Simulation summary

## Sb2Se2Te, 2D sheet, biaxial strain ε∥ = +2.25%
revPBE+SOC results
remark: doubtful: it includes the strain energy of another functional's geometry
strain energy Es: -9.218 meV atom⁻¹

## Ag4CuAl5 [P-6m2, hexagonal], -1.5% strain applied along the [0001] axis
PBEsol results
remark: doubtful
strain energy Es: 2.124 meV atom⁻¹

## tetragonal LiInO2, biaxially strained by +2.4% in the (001) plane, cell otherwise fixed
PET-OMat-S (machine-learned potential) results
strain energy Es: 11.14 meV atom⁻¹
mean biaxial stress (tension positive): 6.113 GPa

## GaAlSb2 [P3m1, trigonal], -1% (11-20) biaxial strain
MACE-MPA-0 (machine-learned potential) results
strain energy Es: 1.798 meV atom⁻¹
mean biaxial stress (tension positive): -0.969 GPa

## LaNiAl2 [Cmmm], -0.75% biaxial strain in the (001) plane
PBEsol results
strain energy Es: 1.288 meV atom⁻¹
mean biaxial stress (tension positive): -1.414 GPa

## 21R-SiC, +1.6% (0001) biaxial strain
PET-OMat-S (machine-learned potential) results
strain energy Es: 9.103 meV atom⁻¹
mean biaxial stress (tension positive): 8.424 GPa

## InGaO3 [R-3, rhombohedral], +2.4% (0001) biaxial strain
PBE results
strain energy Es: 13.67 meV atom⁻¹
mean biaxial stress (tension positive): 7.884 GPa

## Mn3Cd3O8 [C2/m], +0.75% uniaxial strain along [010]
MACE-MPA-0 (machine-learned potential) results
strain energy Es: 0.241 meV atom⁻¹
uniaxial stress (tension positive): 0.795 GPa

## Al4As3Sb [Pmm2, orthorhombic], biaxially strained by -2.4% in the (100) plane, cell otherwise fixed
PBEsol results
strain energy Es: 14.88 meV atom⁻¹
mean biaxial stress (tension positive): -4.251 GPa

## Mo4STe7 [P3m1, trigonal], -2.4% (0001) biaxial strain
rev-vdW-DF2 results
remark: doubtful
strain energy Es: 14.69 meV atom⁻¹

## SrBiO2I [Cmcm, orthorhombic], -0.5% strain applied along the [100] axis
PET-OMAD-S (machine-learned potential) results
strain energy Es: 0.140 meV atom⁻¹
uniaxial stress (tension positive): -0.413 GPa

## MgCdTe2 [P-4m2], +1.2% uniaxial strain along [001]
PBE+D3(BJ) results
strain energy Es: 0.360 meV atom⁻¹
uniaxial stress (tension positive): 0.278 GPa

## cubic Laves phase YRh2, biaxially strained by -2.25% in the (001) plane, cell otherwise fixed
CHGNet 0.3.0 (machine-learned potential) results
strain energy Es: 22.55 meV atom⁻¹
mean biaxial stress (tension positive): -9.152 GPa

## zinc-blende AlP [F-43m], +1.5% shear strain between [110] and [001]
PET-OMat-S (machine-learned potential) results
strain energy Es: 0.984 meV atom⁻¹
shear stress σs: 0.958 GPa

## Cu2BiS3 [P21/c, monoclinic], +0.75% strain applied along the [100] axis
PBEsol results
strain energy Es: 0.126 meV atom⁻¹
uniaxial stress (tension positive): 0.284 GPa

## TaW3Mo3 [Cm, monoclinic], biaxially strained by +1% in the (001) plane, cell otherwise fixed
EAM (force field) results
strain energy Es: 6.214 meV atom⁻¹
mean biaxial stress (tension positive): 6.061 GPa

## AuZnP3 [C2/m], +3% uniaxial strain along [100]
SevenNet-0 (machine-learned potential) results
strain energy Es: 2.990 meV atom⁻¹
uniaxial stress (tension positive): 1.714 GPa

## HgZnSe2 [R3m, rhombohedral], +2.4% (11-20) biaxial strain
LDA results
strain energy Es: 8.573 meV atom⁻¹
mean biaxial stress (tension positive): 2.375 GPa

## orthorhombic BaTiO3, +1.5% strain applied along the [010] axis
PET-OMat-S (machine-learned potential) results
strain energy Es: 1.328 meV atom⁻¹
uniaxial stress (tension positive): 2.030 GPa

## WMoS4, 2D sheet, -1% uniaxial strain along the shortest lattice vector
GFN1-xTB (tight binding) results
strain energy Es: 0.935 meV atom⁻¹
uniaxial stress (tension positive): -1.012 N/m

## Y2BiSbO7 [Imma], +3.6% shear strain between [001] and [010]
CHGNet 0.3.0 (machine-learned potential) results
strain energy Es: 4.359 meV atom⁻¹
shear stress σs: 2.730 GPa

## Sn4S5Se3 [P3m1, trigonal], +1.6% (0001) biaxial strain
PBE+D3(BJ) results
strain energy Es: 4.803 meV atom⁻¹
mean biaxial stress (tension positive): 2.013 GPa

## Mg3ZnO4 [Pm-3m, cubic], ε = +2.4% along [111], all other strain components zero
PET-MAD-S 1.6 (machine-learned potential) results
strain energy Es: 5.752 meV atom⁻¹
uniaxial stress (tension positive): 7.995 GPa

## CoAl7 [Pmmm, orthorhombic], biaxially strained by +1.5% in the (001) plane, cell otherwise fixed
SevenNet-l3i5 (machine-learned potential) results
remark: doubtful: it relaxed to a cell whose proportions differ from the given one's by over 8%
strain energy Es: 4.859 meV atom⁻¹
mean biaxial stress (tension positive): 3.293 GPa

## LiCuO2 [P3m1, trigonal], sheared by +5.4% between the [11-20] and [0001] axes
PET-OMat-S (machine-learned potential) results
strain energy Es: 1.062 meV atom⁻¹
shear stress σs: 0.597 GPa

## ZnGeAs2 [R3m, rhombohedral], sheared by +5.4% between the [1-100] and [0001] axes
r2SCAN results
strain energy Es: 6.555 meV atom⁻¹
shear stress σs: 1.643 GPa

## La2SSe2 [P-6m2, hexagonal], -1.5% (10-10) biaxial strain
LDA results
strain energy Es: 3.419 meV atom⁻¹
mean biaxial stress (tension positive): -1.053 GPa

## InGaSe2 [I222, orthorhombic], -0.5% strain applied along the [010] axis
PBEsol results
strain energy Es: 0.111 meV atom⁻¹
uniaxial stress (tension positive): -0.224 GPa

## Ba8As4OH2 [I4/mmm, tetragonal], +1% strain applied along the [001] axis
SevenNet-0 (machine-learned potential) results
strain energy Es: 0.506 meV atom⁻¹
uniaxial stress (tension positive): 0.505 GPa

## HfTiSi2C4 [P3m1, trigonal], -1.5% (0001) biaxial strain
vdW-DF-cx results
strain energy Es: 6.666 meV atom⁻¹
mean biaxial stress (tension positive): -5.816 GPa

## InGaN2 [Cm, monoclinic], +1.5% strain applied along the [100] axis
PET-OMat-S (machine-learned potential) results
strain energy Es: 1.902 meV atom⁻¹
uniaxial stress (tension positive): 2.875 GPa

## In8Te3Se3S2 [Pm, monoclinic], biaxially strained by +2% in the (001) plane, cell otherwise fixed
r2SCAN+D3(BJ) results
strain energy Es: 6.315 meV atom⁻¹
mean biaxial stress (tension positive): 1.596 GPa